formula  symmetry  functional  remark  result
Ge3Si  Pmma  SOGGA11  without LO-TO splitting  ω_max(Γ) 389 cm-1
Ta2MoN3  R32  r2SCAN  -  cell parameter a 5.058 Å; c 8.567 Å; crystal density 13.12 g/cm3; average nearest-neighbor distance 2.201 Å; distance from nitrogen to the closest atom in its first coordination shell 2.198 Å; maximum first-shell N–neighbour separation r_max 2.218 Å
Cd2HgS2Se  I-4m2  r2SCAN  -  incompressibility 57 GPa
Pb3CdS4  C2/m  r2SCAN  -  cell volume per atom 25.1 A^3/atom
Tl3IBr2  Immm  PBEsol  -  calculated bandgap energy 1.73 eV
Zn4HgCdS6  P3m1  HSE06  without LO-TO splitting  ω_max(Γ) 336 cm-1
Ti2ZrMg3N6  C2/m  PBEsol  -  longitudinal sound velocity vl (polycrystalline) 9.286 km s⁻¹; shear sound speed (polycrystalline) 5.655 km s⁻¹; θD from elastic constants 856.3 K
SnZr3H  Pm-3m  BEEF-vdW  -  cell volume per atom 18.1 A^3/atom